First-principles data

r²SCAN run on SnCuPd₄Sc₂ (R-3m) finished: magnitude of e²qQ/h at the Cu site = 3.49 MHz, maximum copper nuclear quadrupole resonance (NQR) frequency = 1.75 MHz, electric field gradient (EFG) Vzz at tin nuclei = -0.45 ×10²¹ V/m², electric field gradient asymmetry η at the tin nucleus = 0.00
r2SCAN+U run on CaMg6MnO8 (P4/mmm) finished: average atomic basin volume of calcium from Bader analysis = 9.6 Å3, average atomic basin volume of magnesium from Bader analysis = 4.8 Å3, average atomic basin volume of manganese from Bader analysis = 9.0 Å3, average atomic basin volume of oxygen from Bader analysis = 14.6 Å3
r²SCAN run on InScCa₂O₅ (Cmc2₁) finished: average atomic basin volume of calcium from Bader analysis = 12.2 Å3, average atomic basin volume of scandium from Bader analysis = 9.0 Å3, average atomic basin volume of indium from Bader analysis = 12.0 Å3, average atomic basin volume of oxygen from Bader analysis = 15.2 Å3
r²SCAN run on Ir₃Ni (Pmmm) finished: Ni-projected spin moment magnitude from a calculation with spin-orbit coupling = 0.27 μ_B
r2SCAN+U run on Rb₂Co(SeO₄)₂·6H₂O (P2₁/c) finished: energy above hull (E_hull) = 0.0 meV atom⁻¹, density = 2.87 g cm⁻³
r²SCAN run on MnCuSeS (R3m) finished: atomic volume = 20.6 Å3/atom
r2SCAN+rVV10 run on C₁₄H₂₀N₂O₂ (P2₁/c) finished: atomic volume = 7.9 Å3/atom
r²SCAN run on AgYCaS₃ (Cmcm) finished: electron effective mass m* = 0.88 m₀
HSE06 run on MoInZnO₄ (Imma) finished: computed energy band gap = 1.61 eV
r²SCAN run on Pd₂Ni₂V₃As₄ (Pm) finished: saturation magnetisation μ_0M_s = 0.11 T, spin polarization P at the Fermi energy = 3 %
r²SCAN run on Y4CoGa3 (Pmm2) finished: atomic volume = 23.1 Å3/atom
r2SCAN+rVV10 run on AcTl₂LiCl₆ (P2₁/c) finished: energy above hull (E_hull) = 86 meV atom⁻¹, cohesive energy (E_coh) = 3.83 eV per atom, density = 4.96 g cm⁻³, ΔEf with SOC = -1.984 eV per atom
r2SCAN+rVV10 run on ZnHgSeS (R3m) finished: ⟨q_Bader⟩(Hg) = 0.55 e, ⟨q_Bader⟩(Zn) = 0.87 e, ⟨q_Bader⟩(Se) = -0.72 e, ⟨q_Bader⟩(S) = -0.70 e
r²SCAN run on LiPuO2(AsO4) (P-1) finished: computed direct band gap = 1.56 eV, computed band gap including spin-orbit coupling = 1.40 eV
r²SCAN run on SrYAgF6 (P-31c) finished: compression modulus = 52 GPa
r2SCAN+U+rVV10 run on MnPb₂CsCl₈ (P-1) finished: net magnetization = 0.00 μ_B/atom
r²SCAN run on Rh₃Tb₂Ge₅ (Ibam) finished: electron occupation of the 4p subshell per germanium atom = 2.7, centroid of the occupied Ge 4p PDOS (EF = 0) = -3.69 eV
r²SCAN run on TaBa₂O₅ (Pnma) finished: modulus of rigidity = 42.1 GPa, tensile modulus = 108 GPa, Poisson's coefficient ν = 0.28, density = 6.94 g cm⁻³, bulk modulus (K) = 82.6 GPa, universal anisotropy index A^U = 0.09
r²SCAN run on Al₃TaTi₄ (P4/mmm) finished: modulus of rigidity = 54.3 GPa, tensile modulus = 142 GPa, Poisson's coefficient ν = 0.31, density = 5.73 g cm⁻³, bulk modulus (K) = 125 GPa, universal anisotropy index A^U = 8.3
r²SCAN run on LaNiZn2 (Cmcm) finished: magnitude of e²qQ/h at the Ni site = 37.3 MHz, maximum nickel nuclear quadrupole resonance (NQR) frequency = 18.6 MHz, electric field gradient (EFG) Vzz at zinc nuclei = 2.95 ×10²¹ V/m², electric field gradient asymmetry η at the zinc nucleus = 0.30, magnitude of e²qQ/h at the Zn site = 8.69 MHz, maximum zinc nuclear quadrupole resonance (NQR) frequency = 2.56 MHz
r²SCAN run on Zn₆AgMg₂ (C2/m) finished: Ag 4d partial density of states at the Fermi level per eV per Ag atom = 0.024, Zn 3d partial density of states at the Fermi level per eV per Zn atom = 0.005
r²SCAN run on Zn₃PtY₃Si₂ (P-62m) finished: Y 4d partial density of states at the Fermi level per eV per Y atom = 0.70, Pt 5d partial density of states at the Fermi level per eV per Pt atom = 0.15, Zn 3d partial density of states at the Fermi level per eV per Zn atom = 0.011, Si 3p partial density of states at the Fermi level per eV per Si atom = 0.19
r²SCAN run on Ga₂Pt₄HfSc (P-6m2) finished: density of states at the Fermi energy including spin-orbit interaction = 0.46 per eV per atom
r²SCAN run on AlMo₆W₅ (Immm) finished: E_form = -0.02 eV per atom
r²SCAN run on Zn₃Ag₂Pd (P4/mmm) finished: Pd 4d partial density of states at the Fermi level per eV per Pd atom = 0.23, Ag 4d partial density of states at the Fermi level per eV per Ag atom = 0.038, Zn 3d partial density of states at the Fermi level per eV per Zn atom = 0.005
HSE06 run on RhMgSr₂O₅ (Cmc2₁) finished: computed direct band gap = 1.61 eV
r2SCAN+rVV10 run on C₂₁H₃₀AuF₆Sb (R3) finished: minimum carbon–hydrogen bond distance d_min = 1.08 Å, minimum antimony–fluorine bond distance d_min = 1.89 Å, minimum gold–carbon bond distance d_min = 2.26 Å
r²SCAN run on AgPtMg₂ (P4/mmm) finished: minimum magnesium–platinum bond distance d_min = 2.72 Å, minimum magnesium–silver bond distance d_min = 2.89 Å
r²SCAN run on ZnCu₂SiTe₂S₂ (Fmm2) finished: density-of-states mass of conduction electrons = 0.33 m₀, effective density of states for electrons at T = 300 K = 4.7e+18 cm^-3, energy separation between the two lowest conduction bands = 1.57 eV, hole effective mass = 0.51 m₀, valence-band density-of-states effective mass = 0.88 m₀, effective density of states in the valence band at 300 K = 2.1e+19 cm^-3
r²SCAN run on Rh₃Ru₂Sr₂B₄ (Fmmm) finished: reflectance at 450 nm = 38 %, reflectance at 550 nm = 42 %, reflectance at 633 nm = 51 %, reflectance at 650 nm = 51 %
r²SCAN run on Cu₃AsS₄ (I-42m) finished: elastic stiffness constant C11 = 112 GPa, elastic stiffness constant C12 = 66.7 GPa, elastic stiffness constant C13 = 67.9 GPa, elastic stiffness constant C33 = 110 GPa, elastic stiffness constant C44 = 49.4 GPa, elastic stiffness constant C66 = 49.6 GPa
r2SCAN+rVV10 run on Gd₂GeCl₂ (P-3m1) finished: atomic volume = 26.8 Å3/atom